DFT-PBEsol run on WAl5 (space group P6_322), Co_W center, 25% Co-doped finished: near-Fermi-level density of states (DOS, window half-width ≈ 0.4 eV) = 0.333 states/eV per atom
DFT-PBEsol run on BaLa2Zn3(1 1 0) surface (space group P4/mmm), 5.3 Å thick film finished: γ_surf = 0.8 J m-2